{"formula": "Ta3Nb3CN2", "sg": "P3, no. 143", "xc": "LAK", "remark": "doubtful: it includes the strain energy of another functional's geometry", "alloy formation enthalpy from the P31m parent compounds TaNbN and TaNbC [meV atom⁻¹]": -25.48}